Calculated properties

Calculations on platinum selenide (PtSe) (P4_2/mmc) with DFT-r2SCAN (remark: without LO-TO splitting) yield a top zone-centre optical mode of 286 cm-1. Calculations on Pt4AlGa3Ge4 (P-43m) with DFT-PBEsol yield an average volume per atom of 17.5 Å3/atom. With HSE12, we obtain for Ti2AlO (P63/mmc) a density of states within about 0.2 eV of the Fermi energy of 0.418 states/eV per atom. Calculations on cubic BAs (F-43m) (+1% uniaxial strain along [001]) with PET-OMAD-S+D3(BJ) (machine-learned potential) yield a strain energy of 0.920 meV per atom and an applied uniaxial stress (σ > 0 for tension) of 2.176 GPa. With DFT (LDA), we obtain for Al2As3In4P3 (P3m1) (at p = 4 GPa) an average volume per atom of 23.1 Å3/atom. With MGGAC, we obtain for intermetallic Co2PdSn4 (R-3m) a density of states within about 0.2 eV of the Fermi energy of 0.557 states/eV per atom. Calculations on rubidium selenide (RbSe) (P-6m2) with DFT-PBEsol yield an average volume per atom of 37.1 Å3/atom. Calculations on TiSi5C6 (P3m1) with DFT-HSE06 yield a calculated minimum direct band gap of 1.977 eV.